HSE06+SOC run on WTe₂ (R3m, No. 160), mobile holes (h⁺) finished: largest ratio of power factor to scattering time at 300 K = 7.3 ×10¹⁰ W/(m K² s), largest ratio of power factor to scattering time at 600 K = 14 ×10¹⁰ W/(m K² s), largest ratio of power factor to scattering time at 900 K = 23 ×10¹⁰ W/(m K² s)
r²SCAN+U+SOC run on La₄NiO₈ (Cmmm, No. 65), mobile holes (h⁺) (remark: The undoped crystal's own electrons and holes change the coefficient by 10 μV/K or more up to 10¹⁹ per cm³ at 900 K, and the second set's often at heavier doping and lower temperature too. Those values hang on the gap, and on giving electrons and holes the same relaxation time. HSE06 gives these bands a gap of 2.18 eV) finished: 600 K Seebeck coefficient when doped to 1e+18 carriers per cubic centimeter = 790 μV/K, 600 K Seebeck coefficient when doped to 1e+19 carriers per cubic centimeter = 594 μV/K, 600 K Seebeck coefficient when doped to 1e+20 carriers per cubic centimeter = 395 μV/K, 600 K Seebeck coefficient when doped to 1e+21 carriers per cubic centimeter = 195 μV/K